Computed values

compound & space group & case & method & remark & result \\
\hline
sodium interstitial close to the amorphous HfO₂/amorphous In₃GaZn₂O₈ interface & - & 0.5 Å into the amorphous In3GaZn2O8 from interface 2, bonded to 5 O + 1 Zn at charge +1, Fermi level at the VBM of amorphous In3GaZn2O8, against bcc Na & DFT-HSE06 & one site in one model; includes a wider rearrangement of the stack; a hybrid's energy for a metal is a doubtful reference; not checked against measurements & formation energy (charge +1) -3.09 eV \\
reaction Hf(NH2)CpCl2* → Hf(NH2)Cl2* + (Cp)* on Hf/N-terminated HfN(100) & - & - & harmonic transition-state theory on r2SCAN+rVV10//rev-vdW-DF2 & the same calculation in rev-vdW-DF2 missed its lab check on barriers; close to its periodic image, so may depend on the cell's size & log10 of the forward rate constant in s⁻¹ (200 °C) 5.9; log10 of the forward rate constant in s⁻¹ (300 °C) 7.3; log10 of the forward rate constant in s⁻¹ (400 °C) 8.3; log10 of the backward rate constant in s⁻¹ (300 °C, per site at unit coverages) 9.5 \\
Ge(111), with one H on each top Ge atom & - & etch step Cl2(g) → Cl (on a further Ge) + Cl (on a further Ge), with the surface's Ge-Ge and Ge-Ge parted, and Ge-H formed (the first reaction of Cl2 near the Ge-Ge back bond of (*Ge)GeCl3; once the site has reacted with 2 HCl), 1.25 nm² cell & r2SCAN+rVV10 & - & change in the cell's outward dipole (at the transition state, from the surface before the step) -0.60 e Å; change in the cell's outward dipole (with the products adsorbed, from the surface before the step) -0.14 e Å \\
amorphous Ga₂O₃ & - & O atom (bonded to 3 Ga; 2.65 Å from the defect) (the higher in shift of 2 such) at an O vacancy holding one H (charge +1; as H on metal; the missing O was bonded to 3 Ga; nearest metals Ga at 1.9 Å, Ga at 1.9 Å, Ga at 2.2 Å, Ga at 3.2 Å and Ga at 3.4 Å) & DFT-r2SCAN & not checked against measurements; a learned potential made the glass; without the cell's charged background, about 0.2 eV higher per unit of positive charge; with the core hole its sign may differ & initial-state O 1s binding-energy shift (relative to its element's mean in the defect-free film) 0.65 eV; initial-state O 1s binding-energy shift (relative to the same atom without the defect) 0.58 eV \\
Al/H co-substituted polar orthorhombic HfO₂, Al at 6.25% of the cation sublattice and H at 3.12% of the anion sublattice & - & fully relaxed Hf₃₀Al₂O₆₂H₂ supercell, one special quasi-random structure & DFT-r2SCAN & not checked against measurements & Hill bulk modulus 206 GPa; Hill shear modulus 107 GPa \\
Mg impurity at the Mo(110)/bcc-Ta(110) coincidence-site-lattice interface & - & one solute per 0.63 nm² of interface, lattice-matched at 9:8 surface cells with a 19.5° twist, mismatch strain of 1.1% and 1.1% taken up by Ta & DFT-PBEsol & the same calculation in r2SCAN missed its lab check; an idealized interface, with no sites tried inside the Ta; an atom of the conductor has entered the other material & Rice-Wang change in the work of separation per solute atom (negative if embrittling) (solute on the Mo fracture surface) -2.60 eV \\
HfZrO4 & Pc & Ag on Hf's site, net spin 1 μB at charge 0 and 0 μB at charge -1 & DFT-HSE06 & the host also self-traps holes; such barriers missed their lab check, and real ones can be far lower & classical capture barrier from the configuration-coordinate curves (hole capture at charge -1) 0.02 eV; Marcus capture barrier (hole capture at charge -1) 0.00 eV \\
In-Ga-Zn oxide (amorphous, 10:1:1 metal atomic ratio) & - & O atom (bonded to 3 In and 1 Zn; 3.42 Å from the defect) at an O vacancy (charge 0; the missing O was bonded to 3 In; nearest metals In at 2.1 Å, In at 2.2 Å, In at 2.8 Å, In at 3.6 Å and In at 3.6 Å) & DFT-r2SCAN & such values missed their lab check; a learned potential made the glass; it may ionize in a larger cell; includes a lasting rearrangement of the glass & quadrupole coupling C_Q of ¹⁷O 2.85 MHz; field-gradient asymmetry η 0.58 \\